Relaxed structures from a DFT study of interstitial Si near the interface of SiO2 on Si(001) (model 3)

They can include metastable forms and reference structures, such as a clean host or a free molecule. Learned potentials proposed many of the starting structures, and made any amorphous part.

A periodic cell (H6O69Si134), relaxed in HSE06:
209
Lattice="10.8886 0 0 0 10.8886 0 0.5359 0.1607 30.0152" pbc="T T T"
O 2.836 8.216 0.166
O 8.334 2.74 0.262
Si 4.414 4.144 0.632
Si 1.679 7.126 0.609
Si 3.952 9.338 0.64
Si 1.303 1.307 0.715
Si 9.162 9.137 0.748
Si 7.264 1.595 0.774
Si 9.448 3.806 0.847
Si 7.476 7.413 0.785
Si 2.844 5.446 1.857
Si 2.844 0.059 1.974
Si 5.69 2.806 2.05
Si 8.343 5.554 1.981
Si 0.11 8.245 1.959
Si 5.599 8.239 1.955
Si 8.317 10.879 2.097
Si 0.065 2.644 2.176
Si 4.245 1.421 3.32
Si 1.51 4.118 3.318
Si 4.244 6.794 3.27
Si 1.469 9.597 3.344
Si 6.993 4.202 3.396
Si 9.736 6.84 3.369
Si 6.86 9.602 3.41
Si 9.646 1.301 3.52
Si 2.871 8.19 4.626
Si 2.881 2.774 4.687
Si 8.307 2.783 4.747
Si 0.191 5.49 4.712
Si 5.578 5.503 4.732
Si 8.296 8.203 4.686
Si 5.551 0.084 4.755
Si 0.161 10.878 4.811
Si 4.187 9.562 6.04
Si 1.521 1.414 6.072
Si 6.932 1.438 6.097
Si 4.228 4.128 6.082
Si 9.692 4.154 6.055
Si 1.555 6.846 6.059
Si 6.943 6.871 6.086
Si 9.639 9.534 6.103
Si 8.313 0.07 7.434
Si 0.164 2.81 7.385
Si 8.307 5.48 7.424
Si 0.156 8.177 7.408
Si 5.569 8.246 7.423
Si 2.857 10.921 7.421
Si 5.581 2.781 7.458
Si 2.895 5.499 7.457
Si 9.709 1.464 8.744
Si 4.21 1.399 8.779
Si 1.53 4.104 8.787
Si 6.962 4.127 8.818
Si 9.738 6.787 8.768
Si 4.263 6.857 8.827
Si 1.515 9.526 8.766
Si 6.914 9.638 8.8
Si 0.217 0.089 10.049
Si 8.242 8.1 9.993
Si 5.53 0.079 10.175
Si 8.297 2.734 10.175
Si 2.883 2.751 10.159
Si 11.039 5.407 10.153
Si 5.635 5.495 10.195
Si 2.851 8.193 10.169
Si 9.001 10.281 10.711
Si 1.529 1.377 11.516
Si 4.236 4.126 11.532
Si 9.664 4.087 11.54
Si 1.541 6.728 11.49
Si 4.169 9.603 11.526
Si 6.811 1.485 11.554
Si 7.004 6.858 11.64
Si 8.892 8.555 12.338
Si 11.041 2.703 12.844
Si 5.53 8.241 12.843
Si 8.058 10.909 12.84
Si 2.894 5.435 12.902
Si 11.02 7.868 12.913
Si 2.815 10.91 12.949
Si 5.492 2.814 12.998
Si 8.335 5.409 12.97
Si 9.594 1.275 14.033
Si 1.387 9.395 14.109
Si 1.537 4.031 14.232
Si 4.251 6.878 14.221
Si 6.829 9.514 14.306
Si 4.167 1.394 14.382
Si 6.942 4.133 14.361
Si 9.691 6.661 14.449
Si 10.84 10.7 15.369
Si 8.343 2.604 15.507
Si 2.76 8.138 15.53
Si 8.239 8.145 15.631
Si 3.017 2.95 15.747
Si 11.086 5.264 15.69
Si 5.748 5.746 15.661
Si 5.498 10.884 15.72
O 1.042 0.799 16.093
Si 10.067 3.515 16.815
Si 7.225 1.106 16.927
Si 4.201 4.599 16.862
Si 1.77 6.507 16.919
Si 3.924 9.599 16.919
Si 9.362 9.713 16.892
Si 0.81 1.918 17.238
O 2.305 2.555 17.222
Si 6.882 7.124 17.266
O 3.019 5.588 17.444
O 8.303 10.855 17.421
H 3.004 10.485 17.68
O 5.006 3.957 18.12
O 6.771 1.985 18.225
H 9.637 3.879 18.178
O 1.059 7.174 18.221
O 9.983 8.96 18.209
Si 5.339 8.522 18.39
O 0.348 1.141 18.575
Si 6.301 3.384 18.88
O 7.528 4.452 18.906
O 9.539 6.416 18.946
Si 10.598 7.653 18.952
Si 7.963 6.012 19.134
O 5.947 9.808 19.234
O 4.756 7.501 19.544
Si 10.933 1.196 20.154
O 5.828 3.106 20.382
O 11.015 8.111 20.444
O 9.342 1.137 20.502
O 0.668 2.572 20.691
O 7.708 6.309 20.723
Si 5.645 10.38 20.724
O 4.669 0.772 20.778
O 0.71 10.744 20.782
O 3.251 2.931 21.035
Si 4.555 7.653 21.148
Si 4.717 2.322 21.242
O 7.047 10.848 21.349
O 1.591 4.936 21.424
Si 10.933 9.407 21.407
O 3.033 7.241 21.497
O 4.912 9.186 21.546
Si 8.597 0.224 21.627
Si 1.778 3.317 21.585
O 9.36 9.689 21.675
O 5.521 6.68 21.99
Si 7.013 6.103 22.177
Si 2.33 6.051 22.333
O 6.978 4.547 22.638
O 5.222 2.505 22.77
O 0.8 9.125 22.795
O 8.732 0.956 23.05
O 1.517 2.799 23.088
O 3.483 5.238 23.122
O 1.348 6.665 23.45
O 7.726 6.946 23.363
Si 6.205 3.489 23.601
H 1.957 3.222 23.83
Si 0.672 8.034 23.971
O 10.027 7.726 24.267
O 7.216 2.562 24.448
Si 8.101 1.212 24.504
O 5.336 4.339 24.668
Si 3.93 5.117 24.657
Si 8.585 7.213 24.706
O 7.201 10.811 24.938
O 2.748 4.226 25.324
O 4.075 6.573 25.326
O 1.357 8.593 25.302
O 9.338 1.454 25.514
O 8.725 5.819 25.531
O 7.958 8.37 25.66
O 5.45 8.836 25.733
H 2.829 10.582 25.831
Si 6.894 9.562 25.93
O 0.774 2.703 26.17
Si 4.558 7.661 26.422
Si 2.151 9.429 26.432
Si 10.17 2.245 26.64
Si 2.048 3.58 26.626
O 9.371 3.618 26.989
Si 8.987 5.196 27.001
O 3.26 8.396 27.051
O 3.142 2.635 27.34
O 5.327 4.155 27.429
O 6.935 10.19 27.431
O 5.416 6.834 27.529
O 1.645 4.786 27.608
O 1.116 9.969 27.555
O 10.205 6.034 27.694
O 5.385 1.457 27.761
O 7.627 5.376 27.847
O 10.365 1.193 27.861
Si 4.588 2.834 28.023
Si 6.043 5.455 28.105
Si 6.172 0.243 28.503
Si 0.595 5.543 28.568
Si 11.044 10.783 28.568
O 9.939 9.765 29.186
O 1.399 6.738 29.299
O 5.126 10.208 29.323
H 7.725 7.327 29.369
O 7.233 0.947 29.489
O 4.42 3.146 29.604
O 10.92 4.481 29.634
O 5.777 5.38 29.707
H 2.384 2.409 29.753
O 0.976 0.371 29.871

A periodic cell (H6O69Si134), relaxed in HSE06:
209
Lattice="10.8886 0 0 0 10.8886 0 0.5359 0.1607 30.0152" pbc="T T T"
O 2.812 8.183 0.164
O 8.312 2.704 0.258
Si 4.396 4.112 0.629
Si 1.657 7.092 0.608
Si 3.928 9.307 0.633
Si 1.283 1.273 0.716
Si 9.14 9.098 0.744
Si 7.241 1.561 0.773
Si 9.428 3.771 0.836
Si 7.452 7.377 0.777
Si 2.819 5.41 1.85
Si 5.575 8.206 1.946
Si 2.819 0.02 1.974
Si 5.665 2.767 2.05
Si 8.319 5.515 1.966
Si 0.085 8.198 1.962
Si 8.293 10.84 2.091
Si 0.044 2.612 2.17
Si 4.218 1.38 3.323
Si 1.489 4.081 3.317
Si 4.215 6.761 3.256
Si 1.444 9.555 3.342
Si 6.976 4.164 3.386
Si 9.709 6.784 3.369
Si 6.836 9.566 3.406
Si 9.626 1.26 3.507
Si 2.845 8.148 4.624
Si 2.852 2.732 4.689
Si 8.285 2.733 4.737
Si 0.158 5.428 4.724
Si 5.549 5.465 4.705
Si 8.273 8.161 4.676
Si 5.524 0.041 4.759
Si 0.136 10.839 4.804
Si 1.516 6.808 6.048
Si 4.158 9.517 6.047
Si 1.496 1.363 6.078
Si 6.905 1.404 6.093
Si 4.215 4.088 6.061
Si 9.675 4.066 6.073
Si 6.914 6.822 6.056
Si 9.618 9.489 6.093
Si 11.009 2.695 7.439
Si 8.276 5.428 7.376
Si 2.865 5.455 7.414
Si 0.151 8.165 7.413
Si 5.534 8.177 7.409
Si 2.835 10.884 7.435
Si 8.277 10.904 7.412
Si 5.575 2.766 7.456
Si 1.56 4.011 8.747
Si 9.646 6.771 8.706
Si 6.831 9.617 8.747
Si 9.645 1.332 8.805
Si 4.199 1.382 8.765
Si 6.964 4.115 8.822
Si 4.195 6.82 8.8
Si 1.475 9.529 8.805
Si 5.513 0.062 10.15
Si 0.283 5.393 10.126
Si 5.554 5.45 10.142
Si 8.235 8.281 10.068
Si 2.883 2.706 10.165
Si 8.273 2.68 10.159
Si 2.847 8.19 10.167
Si 11.013 10.881 10.169
Si 9.084 6.192 10.939
Si 1.523 1.341 11.511
Si 6.864 1.385 11.543
Si 9.661 3.98 11.517
Si 4.237 4.083 11.528
Si 1.554 6.767 11.531
Si 6.86 6.821 11.506
Si 9.609 9.523 11.486
Si 4.167 9.607 11.518
Si 10.898 8.023 12.778
Si 5.547 8.27 12.83
Si 8.214 10.858 12.81
Si 11.104 2.694 12.877
Si 2.941 5.454 12.903
Si 5.544 2.758 12.97
Si 2.82 10.906 12.954
Si 8.3 5.442 13.055
Si 9.603 1.321 14.066
Si 1.384 9.391 14.097
Si 1.577 4.073 14.233
Si 4.285 6.901 14.218
Si 6.895 9.535 14.259
Si 4.185 1.399 14.37
Si 6.912 4.114 14.393
Si 9.666 6.798 14.398
Si 10.876 10.738 15.375
Si 8.383 2.666 15.534
Si 2.796 8.176 15.511
Si 11.117 5.389 15.608
Si 5.756 5.772 15.666
Si 8.245 8.201 15.664
Si 5.58 10.906 15.668
Si 3.047 2.974 15.755
O 1.059 0.852 16.104
Si 10.115 3.639 16.774
Si 7.266 1.149 16.924
Si 4.209 4.633 16.872
Si 1.798 6.561 16.9
Si 3.998 9.63 16.872
Si 9.39 9.764 16.905
Si 0.82 1.991 17.228
O 2.331 2.591 17.233
Si 6.904 7.131 17.272
O 3.014 5.609 17.445
O 8.342 10.913 17.447
H 3.097 10.564 17.6
O 5.02 4.015 18.138
H 9.713 4.019 18.14
O 6.748 2.008 18.21
O 1.067 7.209 18.2
O 9.992 8.994 18.221
Si 5.359 8.538 18.381
O 11.192 1.226 18.555
Si 6.309 3.408 18.881
O 7.555 4.455 18.908
Si 10.613 7.681 18.947
O 9.553 6.444 18.952
Si 7.983 6.018 19.137
O 5.965 9.821 19.231
O 4.753 7.524 19.529
Si 10.915 1.236 20.141
O 5.836 3.118 20.381
O 11.038 8.131 20.439
O 9.329 1.176 20.51
O 0.664 2.6 20.689
O 7.719 6.307 20.726
Si 5.646 10.397 20.715
O 0.696 10.773 20.745
O 4.663 0.785 20.758
O 3.252 2.951 21.019
Si 4.56 7.669 21.135
Si 4.714 2.333 21.229
O 7.038 10.878 21.349
O 1.593 4.957 21.415
Si 10.931 9.436 21.386
O 3.039 7.257 21.487
O 4.916 9.201 21.537
Si 8.591 0.243 21.621
Si 1.782 3.339 21.577
O 9.352 9.707 21.636
O 5.524 6.691 21.973
Si 7.011 6.106 22.174
Si 2.33 6.072 22.324
O 6.966 4.552 22.643
O 5.212 2.507 22.76
O 0.78 9.164 22.786
O 8.73 0.944 23.059
O 1.526 2.817 23.079
O 3.473 5.253 23.122
O 1.342 6.698 23.428
O 7.724 6.948 23.359
Si 6.193 3.487 23.598
H 1.963 3.239 23.822
Si 0.663 8.062 23.955
O 10.022 7.739 24.266
O 7.202 2.554 24.441
Si 8.081 1.199 24.505
O 5.318 4.33 24.666
Si 3.912 5.108 24.657
Si 8.584 7.213 24.703
O 7.175 10.801 24.934
O 2.728 4.209 25.312
O 4.052 6.556 25.339
O 1.359 8.617 25.283
O 9.31 1.433 25.525
O 8.725 5.816 25.524
O 7.949 8.364 25.657
O 5.436 8.813 25.732
Si 6.876 9.549 25.926
H 2.829 10.592 25.861
O 0.753 2.679 26.164
Si 4.539 7.647 26.43
Si 2.142 9.431 26.436
Si 10.15 2.227 26.643
Si 2.027 3.56 26.614
O 9.355 3.605 26.983
Si 8.97 5.183 26.993
O 3.242 8.388 27.053
O 3.122 2.617 27.329
O 5.305 4.136 27.425
O 6.914 10.171 27.427
O 5.392 6.818 27.54
O 1.621 4.766 27.596
O 1.093 9.953 27.554
O 10.183 6.017 27.699
O 5.362 1.434 27.756
O 7.603 5.36 27.829
O 10.346 1.176 27.867
Si 4.567 2.813 28.016
Si 6.022 5.434 28.103
Si 6.144 0.219 28.5
Si 0.574 5.515 28.563
Si 11.019 10.759 28.57
O 9.917 9.735 29.184
O 1.378 6.706 29.298
O 5.097 10.182 29.316
H 7.7 7.296 29.361
O 7.205 0.918 29.488
O 4.397 3.12 29.597
O 10.901 4.443 29.622
H 2.369 2.365 29.746
O 5.766 5.346 29.706
O 0.947 0.339 29.879

A periodic cell (H6O69Si134, charge -1, net moment 1 μB), relaxed in HSE06:
209
Lattice="10.8886 0 0 0 10.8886 0 0.5359 0.1607 30.0152" pbc="T T T"
O 2.819 8.214 0.164
O 8.317 2.736 0.26
Si 4.397 4.14 0.641
Si 1.662 7.125 0.617
Si 3.935 9.335 0.645
Si 1.288 1.305 0.723
Si 9.14 9.134 0.75
Si 7.248 1.593 0.782
Si 7.453 7.411 0.787
Si 9.429 3.803 0.852
Si 2.825 5.443 1.863
Si 2.826 0.056 1.978
Si 8.321 5.551 1.983
Si 0.087 8.243 1.959
Si 5.579 8.237 1.962
Si 5.672 2.8 2.056
Si 8.299 10.876 2.104
Si 0.045 2.64 2.182
Si 4.226 1.416 3.327
Si 1.489 4.115 3.326
Si 4.222 6.791 3.277
Si 1.441 9.595 3.341
Si 6.974 4.196 3.402
Si 9.714 6.838 3.371
Si 6.842 9.599 3.417
Si 9.626 1.3 3.53
Si 2.835 8.185 4.622
Si 2.863 2.769 4.694
Si 0.164 5.487 4.717
Si 5.559 5.499 4.736
Si 8.278 8.201 4.695
Si 5.531 0.078 4.761
Si 8.286 2.778 4.762
Si 0.142 10.876 4.818
Si 4.15 9.554 6.027
Si 1.502 1.414 6.082
Si 6.916 1.422 6.111
Si 4.212 4.122 6.087
Si 9.667 4.159 6.069
Si 1.525 6.844 6.066
Si 6.92 6.867 6.09
Si 9.625 9.53 6.115
Si 0.139 2.808 7.394
Si 8.29 5.492 7.444
Si 0.134 8.177 7.427
Si 5.52 8.236 7.397
Si 2.845 10.919 7.425
Si 8.294 0.052 7.454
Si 5.57 2.776 7.462
Si 2.869 5.491 7.454
Si 4.207 1.391 8.785
Si 9.694 1.45 8.756
Si 1.509 4.102 8.795
Si 6.945 4.123 8.826
Si 4.238 6.844 8.815
Si 9.705 6.809 8.801
Si 1.507 9.527 8.776
Si 6.88 9.586 8.773
Si 8.237 8.14 10.048
Si 0.225 0.1 10.063
Si 5.546 0.065 10.159
Si 2.875 2.747 10.159
Si 8.294 2.733 10.177
Si 11.03 5.425 10.158
Si 5.598 5.485 10.184
Si 2.856 8.193 10.166
Si 9.02 10.3 10.694
Si 1.543 1.372 11.523
Si 4.232 4.111 11.525
Si 9.668 4.09 11.537
Si 1.55 6.734 11.497
Si 4.187 9.598 11.517
Si 6.834 1.458 11.556
Si 6.996 6.845 11.577
Si 8.985 8.596 12.406
Si 11.055 2.71 12.838
Si 5.561 8.233 12.818
Si 8.118 10.891 12.838
Si 2.913 5.438 12.895
Si 8.345 5.443 12.939
Si 11.08 7.909 12.94
Si 2.85 10.913 12.947
Si 5.512 2.812 12.981
Si 9.624 1.279 14.033
Si 1.454 9.402 14.135
Si 1.553 4.038 14.224
Si 4.282 6.883 14.208
Si 6.967 4.142 14.333
Si 6.85 9.518 14.284
Si 4.19 1.403 14.376
Si 9.711 6.679 14.425
Si 10.867 10.696 15.356
Si 8.364 2.615 15.49
Si 2.817 8.142 15.544
Si 5.768 5.741 15.646
Si 8.256 8.149 15.608
Si 3.031 2.952 15.737
Si 11.101 5.278 15.672
Si 5.519 10.887 15.707
O 1.059 0.786 16.115
Si 10.085 3.527 16.8
Si 4.217 4.6 16.848
Si 7.248 1.112 16.905
Si 1.793 6.51 16.906
Si 3.963 9.61 16.932
Si 9.377 9.712 16.868
Si 0.823 1.927 17.231
O 2.32 2.562 17.219
Si 6.902 7.125 17.25
O 3.035 5.583 17.444
O 8.327 10.861 17.409
H 3.031 10.476 17.704
O 5.023 3.959 18.113
O 6.793 1.984 18.215
H 9.661 3.887 18.167
O 1.075 7.169 18.215
O 9.996 8.962 18.196
Si 5.373 8.522 18.389
O 0.359 1.167 18.584
Si 6.319 3.382 18.864
O 7.545 4.45 18.912
Si 10.612 7.654 18.933
O 9.552 6.418 18.952
Si 7.972 6.016 19.119
O 5.993 9.793 19.257
O 4.772 7.507 19.548
Si 10.934 1.206 20.154
O 5.84 3.1 20.369
O 11.027 8.114 20.431
O 9.342 1.145 20.509
O 0.664 2.575 20.716
O 7.713 6.312 20.717
Si 5.658 10.38 20.728
O 4.674 0.769 20.769
O 0.707 10.751 20.784
O 3.257 2.932 21.023
Si 4.567 7.659 21.146
Si 4.725 2.321 21.223
O 1.601 4.938 21.427
Si 10.931 9.406 21.391
O 7.044 10.866 21.378
O 3.044 7.246 21.5
Si 8.602 0.225 21.627
Si 1.79 3.319 21.586
O 4.917 9.192 21.556
O 9.355 9.684 21.657
O 5.528 6.687 21.997
Si 7.02 6.107 22.167
Si 2.339 6.056 22.331
O 6.981 4.551 22.637
O 5.223 2.508 22.756
O 0.786 9.126 22.788
O 8.754 0.94 23.06
O 1.549 2.806 23.095
O 3.486 5.24 23.126
O 1.352 6.67 23.446
O 7.738 6.946 23.357
Si 6.206 3.488 23.589
H 1.988 3.239 23.831
Si 0.673 8.037 23.966
O 10.033 7.721 24.284
O 7.219 2.557 24.431
Si 8.102 1.207 24.501
O 5.336 4.329 24.665
Si 3.933 5.114 24.659
Si 8.585 7.212 24.706
O 7.196 10.811 24.938
O 2.747 4.23 25.329
O 4.082 6.569 25.327
O 1.366 8.605 25.289
O 9.331 1.453 25.519
O 8.714 5.818 25.534
O 7.954 8.371 25.656
O 5.446 8.835 25.736
Si 6.889 9.563 25.933
H 2.831 10.588 25.853
O 0.767 2.706 26.167
Si 4.556 7.659 26.427
Si 2.147 9.429 26.437
Si 10.165 2.245 26.643
Si 2.041 3.581 26.627
O 9.364 3.616 26.988
Si 8.978 5.194 27.004
O 3.253 8.39 27.051
O 3.134 2.633 27.336
O 5.317 4.152 27.429
O 6.926 10.191 27.431
O 5.411 6.831 27.533
O 1.633 4.783 27.611
O 1.1 9.959 27.552
O 10.197 6.032 27.691
O 5.373 1.452 27.762
O 7.617 5.37 27.847
O 10.363 1.191 27.859
Si 4.578 2.832 28.028
Si 6.034 5.449 28.112
Si 6.159 0.239 28.509
Si 0.583 5.539 28.574
Si 11.033 10.777 28.572
O 9.922 9.766 29.184
O 1.387 6.734 29.3
O 5.112 10.2 29.321
H 7.698 7.33 29.37
O 7.22 0.946 29.49
O 4.405 3.145 29.604
O 10.899 4.475 29.63
O 5.764 5.372 29.71
H 2.362 2.408 29.756
O 0.972 0.366 29.866

A periodic cell (H6O69Si134, charge -2), relaxed in HSE06:
209
Lattice="10.8886 0 0 0 10.8886 0 0.5359 0.1607 30.0152" pbc="T T T"
O 2.828 8.178 0.16
O 8.326 2.696 0.256
Si 1.674 7.094 0.635
Si 1.296 1.276 0.742
Si 4.408 4.119 0.653
Si 3.937 9.305 0.656
Si 7.256 1.555 0.788
Si 7.464 7.388 0.792
Si 9.155 9.103 0.768
Si 9.434 3.765 0.856
Si 2.835 5.415 1.88
Si 2.824 0.014 1.995
Si 8.327 5.52 1.975
Si 0.104 8.205 1.984
Si 5.587 8.211 1.967
Si 5.678 2.756 2.053
Si 8.306 10.841 2.116
Si 0.047 2.607 2.195
Si 4.231 1.374 3.331
Si 1.496 4.079 3.34
Si 4.234 6.768 3.289
Si 6.988 4.156 3.384
Si 9.721 6.789 3.38
Si 1.457 9.556 3.381
Si 6.849 9.564 3.432
Si 9.636 1.254 3.543
Si 2.868 2.722 4.698
Si 8.297 2.748 4.75
Si 0.165 5.437 4.74
Si 5.566 5.444 4.714
Si 2.863 8.152 4.667
Si 8.287 8.156 4.699
Si 5.535 0.044 4.775
Si 0.139 10.831 4.849
Si 1.517 1.368 6.102
Si 6.906 1.428 6.088
Si 4.203 4.093 6.079
Si 9.697 4.069 6.099
Si 1.519 6.806 6.081
Si 6.95 6.777 6.056
Si 4.194 9.519 6.085
Si 9.611 9.482 6.143
Si 8.333 0.133 7.383
Si 8.303 5.413 7.43
Si 5.525 8.063 7.359
Si 0.192 2.749 7.463
Si 5.569 2.768 7.456
Si 2.829 5.419 7.454
Si 0.133 8.133 7.451
Si 2.843 10.879 7.456
Si 9.703 1.423 8.783
Si 4.145 1.452 8.761
Si 1.513 4.078 8.842
Si 6.947 4.09 8.837
Si 9.732 6.691 8.779
Si 4.187 6.761 8.783
Si 1.472 9.517 8.811
Si 6.276 8.609 9.456
Si 7.546 10.541 9.487
Si 2.857 8.167 10.139
Si 10.998 10.886 10.138
Si 5.464 0.307 10.233
Si 2.852 2.737 10.189
Si 8.289 2.714 10.194
Si 11.053 5.4 10.179
Si 5.593 5.455 10.176
Si 8.345 7.89 10.165
Si 9.522 9.516 11.381
Si 4.256 9.572 11.439
Si 1.511 1.322 11.511
Si 1.501 6.796 11.516
Si 6.831 1.528 11.646
Si 4.25 4.088 11.55
Si 9.665 4.079 11.557
Si 6.992 6.694 11.616
Si 11.055 2.688 12.839
Si 10.923 8.116 12.772
Si 5.608 8.207 12.767
Si 8.167 10.852 12.761
Si 2.906 5.465 12.873
Si 2.857 10.888 12.915
Si 8.322 5.37 13.009
Si 5.535 2.854 13.094
Si 9.58 1.294 14.037
Si 1.409 9.427 14.101
Si 1.562 4.051 14.195
Si 4.286 6.909 14.182
Si 6.875 9.523 14.234
Si 9.672 6.794 14.304
Si 4.168 1.398 14.375
Si 6.952 4.16 14.45
Si 10.864 10.742 15.362
Si 8.372 2.636 15.533
Si 2.799 8.17 15.496
Si 11.102 5.391 15.553
Si 8.254 8.182 15.612
Si 3.033 2.97 15.737
Si 5.75 5.794 15.671
Si 5.57 10.9 15.657
O 1.03 0.853 16.127
Si 10.098 3.651 16.742
Si 4.2 4.631 16.847
Si 7.261 1.127 16.919
Si 1.785 6.548 16.864
Si 3.993 9.622 16.867
Si 9.379 9.744 16.873
Si 0.801 2.02 17.215
O 2.316 2.608 17.232
Si 6.906 7.156 17.255
O 2.996 5.597 17.432
O 8.319 10.87 17.452
H 3.099 10.543 17.623
O 4.997 3.997 18.129
H 9.703 4.037 18.111
O 6.746 1.99 18.22
O 1.058 7.187 18.185
O 9.984 8.982 18.206
Si 5.372 8.549 18.37
O 11.182 1.274 18.567
Si 6.294 3.4 18.858
O 7.532 4.457 18.912
Si 10.606 7.668 18.917
O 9.545 6.434 18.962
Si 7.965 6.025 19.112
O 5.963 9.828 19.251
O 4.775 7.532 19.538
Si 10.896 1.25 20.138
O 5.82 3.119 20.371
O 11.034 8.126 20.418
O 9.31 1.182 20.517
O 0.636 2.597 20.742
O 7.71 6.31 20.718
Si 5.635 10.401 20.723
O 0.674 10.778 20.733
O 4.646 0.785 20.777
O 3.236 2.949 21.032
Si 4.57 7.674 21.134
Si 4.706 2.339 21.221
O 1.585 4.957 21.435
Si 10.915 9.43 21.355
O 7.02 10.887 21.38
O 3.049 7.253 21.489
Si 8.58 0.238 21.618
Si 1.771 3.338 21.597
O 4.908 9.206 21.556
O 9.335 9.698 21.619
O 5.529 6.704 21.996
Si 7.018 6.112 22.164
Si 2.334 6.076 22.326
O 6.969 4.558 22.643
O 5.205 2.519 22.756
O 0.764 9.166 22.761
O 8.743 0.924 23.066
O 1.535 2.83 23.109
O 3.472 5.254 23.13
O 1.349 6.711 23.431
O 7.747 6.943 23.356
Si 6.194 3.49 23.588
H 1.982 3.26 23.842
Si 0.669 8.081 23.943
O 10.034 7.755 24.282
O 7.206 2.552 24.425
Si 8.088 1.2 24.503
O 5.324 4.33 24.666
Si 3.919 5.111 24.662
Si 8.594 7.217 24.704
O 7.18 10.806 24.944
O 2.735 4.217 25.325
O 4.063 6.56 25.338
O 1.381 8.656 25.254
O 9.318 1.448 25.52
O 8.746 5.824 25.53
O 7.946 8.366 25.653
O 5.437 8.819 25.738
Si 6.878 9.553 25.935
H 2.853 10.605 25.889
O 0.763 2.684 26.176
Si 4.543 7.648 26.436
Si 2.148 9.442 26.438
Si 10.157 2.232 26.649
Si 2.039 3.564 26.63
O 9.361 3.61 26.98
Si 8.984 5.191 27.003
O 3.238 8.384 27.047
O 3.14 2.619 27.328
O 5.321 4.137 27.426
O 6.916 10.173 27.433
O 5.397 6.817 27.54
O 1.084 9.954 27.541
O 1.632 4.769 27.608
O 10.201 6.017 27.706
O 5.374 1.437 27.77
O 7.611 5.371 27.824
O 10.344 1.172 27.86
Si 4.581 2.819 28.031
Si 6.031 5.436 28.115
Si 6.154 0.219 28.521
Si 0.585 5.512 28.589
Si 11.026 10.763 28.58
O 9.931 9.741 29.197
O 1.391 6.701 29.316
O 5.103 10.181 29.324
H 7.71 7.318 29.372
O 7.23 0.912 29.488
O 4.402 3.14 29.6
O 10.903 4.429 29.623
O 5.776 5.349 29.711
H 2.388 2.378 29.784
O 0.979 0.358 29.856
